[HSE06] O interstitial in a Ti3AlC(001)/amorphous HfO2/Ti3AlC(001) stack, 4.0 Å deep in the electrode from interface 1, areal density 7.2×10¹³ cm⁻² (remark: one site in one model; run without spin; not checked against measurements): formation energy with EF at the electrode Fermi level, relative to O2 molecules = -4.22 eV
[a collision-limit estimate on r²SCAN-D4//PBE0-D3(BJ)] gas-phase reaction YBr2 → YBr + Br (remark: not checked against measurements): maximum possible log10 k∞ at 200 °C, k∞ in s⁻¹ = -33.4, maximum possible log10 k∞ at 300 °C, k∞ in s⁻¹ = -24.9, maximum possible log10 k∞ at 400 °C, k∞ in s⁻¹ = -19.0
[r²SCAN on r²SCAN+rVV10 geometries] (101) face of alpha-cristobalite SiO2 carrying 4.9 hydroxyls per square nanometre as single silanols, O atom (in C2H8HfInO3; bonded to Hf and In; accepting an H bond from O) of the adsorbed product of the step Hf-O-H* + InMe3 → Hf-O-InMe2* + CH4 (earlier: HfCl4 binds at O-H and loses Cl as HCl, then H2O replaces the grafted group's Cl with OH, releasing HCl (three times)), areal coverage of 0.61 per square nanometer (remark: the product may have lower forms): ground-state Bader charge of O = -1.28 e, Q_Bader of O (final state, incl. core-hole charge) = -0.76 e, adsorbate's uptake of Bader electrons in response to core ionisation (overstates the charge transfer) = 0.19
[rev-vdW-DF2//r²SCAN+rVV10] Cl-substituted rutile SnO2(110) (initially bare, 7.0 O/nm² replaced, 2 Cl per O), removal of one surface atom as SnCl4(g), 1.29 nm² supercell (remark: not checked against measurements; a rebuilt layer, which a real surface needn't reach; an upper bound; sensitive to the slab's thickness): lowest-energy removal cost among the sites examined, any ligands taken off the surface = 0.14 eV
[r²SCAN-D4//ωB97X-D3(BJ)] gas-phase reaction HfCpCl3 + Si(OCH3)(OSiH3)3 → Hf(OSi(OSiH3)3)CpCl2 + CH3Cl, second reactant: a molecular model of a methoxy group; surface modeled: silica (remark: not checked against measurements): 298 K activation enthalpy for the singlet channel measured from the separated-reactant asymptote = 166.4 kJ/mol
[r²SCAN+rVV10] Pt (111), bare, reaction HfCl4 → HfCl3* + Cl* at a full inhibitor layer of acetic acid (bound by AcOH → C2H3O2* + ½ H2; 7.2 per nm²), less one molecule per cell,, surface cell area 1.67 nm² (remark: an inhibitor lifts off the surface, over an unknown barrier; includes a rearrangement of the surface; the inhibitors move aside, over an unknown barrier): partial charge of the reacting Pt atom at the transition state from Bader analysis = 0.13 e, partial charge of the reacting Hf atom at the transition state from Bader analysis = 2.61 e, partial charge of the reacting Cl atom at the transition state from Bader analysis = -0.50 e
[HSE06 on r²SCAN geometries] InAs (F-43m) at a substitutional Zn doping level of 6.6×10²⁰ cm⁻³ (In-site dopant fraction x = 3.7%), periodic impurity array (q = 0), undoped r2SCAN+rVV10 latt. params., w/o SOC (remark: not checked against measurements): εv − εF for the undoped host with a jellium background at matched hole concentration = 0.218 eV
[r²SCAN+rVV10] organosilicate glass (SiCOH) with CH2 as a quarter of its bridges (modelled as Si32C16O48H32), one CO molecule, at one cell's bottleneck, in a ring of 8 Si, 2 C and 6 O atoms, centred 2.13 Å from the nearest atom of the undisturbed glass, closest contact O to H 2.21 Å (remark: not checked against measurements; the glass is a bond-switching model): permeation barrier (highest point on the lowest-barrier path through the glass, relative to the free gas) = 0.78 eV, bottleneck energy of the easiest diffusion path through the glass, relative to the most stable site = 1.10 eV, ΔZPE (permeation barrier) = 0.06 eV
[HSE06 ΔSCF on r²SCAN geometries] hexagonal La2O3 in P-3m1, No. 164, interstitial H atom adjacent to an interstitial H atom (H_i–H_i), charge +2, on the O site with 4 La at 2.37 to 2.45 Å, atom: O with 1 H at 0.99 Å, 6 La at 2.64 to 3.05 Å and 1 O at 2.68 Å, 1.0 Å from the defect (remark: such values missed their lab check): O 1s core-level shift relative to the same site in the perfect crystal = 2.64 eV, ΔEB(O 1s) relative to the perfect-crystal O site average = 2.38 eV
[r²SCAN+rVV10//rev-vdW-DF2] the reaction SiH3* → SiH2* + H* on Si-terminated MnP-type RhSi(011) (axes b < a < c) (remark: not checked against measurements): reaction energy for separately adsorbed reactants and products = -0.11 eV
[B3LYP-D4/C-PCM] third transition state in the aqueous cleavage of the Si-O bond of SiF3-OH by acid hydrolysis with H3O⁺, 3 further explicit waters, etchant at 1 mol/L, associative path; at this point: Si-O breaks: Si–O distance to the leaving group = 2.239 Å, magnitude of the imaginary frequency ν‡ = 78 1/cm
[HSE06-D3(BJ)//r²SCAN+rVV10] a-Si3N4 slab terminated by NH2 (4.3 nm⁻²) and NH (4.3 nm⁻²), reaction N-H* + HfCl4 → N-HfCl3* + HCl at a full inhibitor layer of butanoic acid (bound by nPrCOOH + NH2* → C4H7O2* + NH3; 4.3 per nm²), surface cell area 1.16 nm² (remark: not checked against measurements; from a constrained structure, not a true saddle; its edge-sharing tetrahedra may be unusually reactive; one patch of a glass that a learned potential made; the slab has a lower form; the true top may be higher): ΔE‡ relative to the separated reactants = 0.16 eV, activation energy from the adsorbed state = 1.49 eV, inhibitor-induced shift in transition-state energy (inhibited minus uninhibited surface, each at its best site) = 1.66 eV
[r²SCAN] interstitial N2 molecule in amorphous In-Ga-Zn oxide (In:Ga:Zn = 2:1:1), at the edge of a void, where it stays intact as N2 at net charge 0, one N attached to Zn at 2.24 Å and the other with no metal neighbor, electron chemical potential at the CBM, N2 gas reservoir (remark: a learned potential made the glass; not checked against measurements; without dispersion; one site in one model): charged-state formation energy (q = 0) = 1.13 eV
[ωB97X-D3(BJ)] gaseous SnH2(vinyl)⁻, singlet, anion of: dihydrido(vinyl)tin: E_ZPE = 1.423 eV, lowest harmonic frequency = 98 1/cm, highest harmonic vibrational frequency = 3140 1/cm
[optB88-vdW//r²SCAN+rVV10] Mo (110), bare, reaction Ru(tmm)(CO)3 → C7H5O3Ru* + H* (by C-H scission; Ru(tmm)(CO)3 = tricarbonyl(trimethylenemethane)ruthenium) at a full inhibitor layer of bis(dimethylamino)dimethylsilane (bound by SiMe2(NMe2)2 → SiC6H17N2* + ½ H2; 2.0 per nm²), surface cell area 1.54 nm² (remark: not checked against measurements; an unconfirmed saddle; the inhibitors move aside, over an unknown barrier): ΔE‡ relative to the separated reactants = -0.31 eV, inhibitor-induced shift in transition-state energy (inhibited minus uninhibited surface, each at its best site) = 3.98 eV
[r²SCAN+rVV10] wurtzite AlN, (0001) film at 0% biaxial strain, single domain (remark: not checked against measurements): d33,f along the film normal = 3.93 pm/V
[PBEsol on rescaled r²SCAN geometries] AlRu in Pm-3m, No. 221, freestanding (100) thin film (t = 1.04 nm), 7 atomic layers, Al-terminated on both sides, ordered N adlayer of 5.6 atoms/nm² on the top surface, T = 300 K, transport along [010] (remark: not checked against measurements): ballistic conductance per unit width at E − EF = -0.2 eV = 10.6 G₀/nm, ballistic conductance per unit width at E − EF = -0.1 eV = 9.31 G₀/nm, ballistic conductance per unit width at E − EF = +0.1 eV = 7.22 G₀/nm, ballistic conductance per unit width at E − EF = +0.2 eV = 6.68 G₀/nm
[RPA+rSE@PBEsol//r²SCAN+rVV10] SiH4 adsorbed at the bare (110) facet of In0.5Ga0.5As, undissociated, 0.69 molecules/nm² (remark: not checked against measurements; the alloy is an ordered stand-in): ΔE_ads (negative means binding) = -0.31 eV
[ωB97X-D3(BJ)] gaseous HfHCl2⁺, singlet, cation of: dichlorohydridohafnium: E_ZPE = 0.232 eV
[ωB97M-V/C-PCM//B3LYP-D4] the aqueous cleavage of the Sn-O bond of Sn(OH)3-OGa(OH)2(H2O) (a cluster model of an oxide of In, Ga, Zn or Sn, such as IGZO or ITO) by HCl, 3 further explicit waters, etchant at 1 mol/L, its parts already together, a path on which the metal first binds the new group (remark: this method missed its lab check; includes the metal's uptake of water; the metal may hold too few waters; forms with a further bridge, which can be much lower, were left out): ΔG of the reactant complex vs. separated reactants (25 °C) = -98.9 kJ/mol, first transition-state free energy referenced to the reactants at infinite separation (tin–chlorine bond formation, 25 °C) = -60.2 kJ/mol, free-energy difference at 25 °C (first intermediate, with the bond intact and a non-water entering group attached to the metal, minus separated reactants) = -93.5 kJ/mol, G_rel of the 2nd TS (2 H transfers, T = 25 °C, zero at isolated reactants) = -82.0 kJ/mol, relative Gibbs energy ΔG of INT2 (bond uncleaved, incoming non-water group bound to the metal, 25 °C, separated reactants as zero) = -125.6 kJ/mol, G(TS3, Sn-O breaking) − ΣG(isolated reactants) at 25 °C = -66.8 kJ/mol
[HSE06] monoclinic O2Zr in P21/c, No. 14, interstitial H atom adjacent to a F-for-O substitution (H_i–F_O), charge-state-specific ground-state geometry (remark: the pair may not be bound; not checked against measurements): ΔE_form at ε_vol = -1.5% (hydrostatic), q = +2, EF at VBM = 9 meV, ΔE_form at ε_vol = +1.5% (hydrostatic), q = +2, EF at VBM = -54 meV, strain-induced shift in formation energy under -2% in-plane biaxial strain on (001), q = +2, EF = E_VBM = -34 meV, strain-induced shift in formation energy under +2% in-plane biaxial strain on (001), q = +2, EF = E_VBM = -74 meV, formation energy change ΔE_form at the VBM for defect charge +2 (uniaxial stress ∥ [100], -1% strain) = -48 meV, formation energy change ΔE_form at the VBM for defect charge +2 (uniaxial stress ∥ [100], +1% strain) = 36 meV
[CCSD(T)//ωB97X-D3(BJ)] fragmentation of gaseous Sb(SH)3 into Sb(SH)2 and SH⁻ upon electron capture (remark: not checked against measurements): thermodynamic threshold energy at 0 K = 0.27 eV
[LAK on r²SCAN geometries] amorphous In-Ga-Zn oxide (In:Ga:Zn = 2:2:1), O atom (bonded to 1 In, 2 Ga and 1 Zn at 1.90 to 2.19 Å), defect-free, quenched sample 2 (remark: such values missed their lab check; a learned potential made the glass): ¹⁷O NMR quadrupolar coupling parameter C_Q = -3.39 MHz
[HSE06] P_Se defect in a free-standing GaSe monolayer (remark: such sites, shapes and spins missed their lab check): net spin magnetic moment (q = +1) = 0.0 μB, nearest-neighbour P–Ga distance in charge state +1 = 2.25 Å, P Bader charge, charge state +1 = -0.95 e, net spin magnetic moment (q = 0) = 1 μB, nearest-neighbour P–Ga distance in charge state 0 = 2.33 Å, P Bader charge, charge state 0 = -0.73 e